Calculated properties

## rhombohedral Al4C3 in R-3m, element: C
r²SCAN, initial state alone results
mean initial-state EB(C 1s): 281.86 eV
initial-state ΔEB of C 1s (max − min over sites): 2.10 eV